First-principles data

1. ZrSi2CGe2 (Imm2), under biaxial strain of -1.5% in the (100) plane: PET-OMat-S (machine-learned potential) (remark: without LO-TO splitting) highest zone-center phonon 702 cm-1
2. In2NAs (P3m1): LDA density of states within about 0.2 eV of the Fermi level 0.193 states/eV per atom, mean Fermi velocity 3.593 10⁵ m/s
3. SnZrSSe3 (P3m1): HSE06+D3(BJ) calculated band gap 0.9 eV
4. ordered Cd0.5Zn0.5GeSb2 (I-4): HISS volume 29 Å³/atom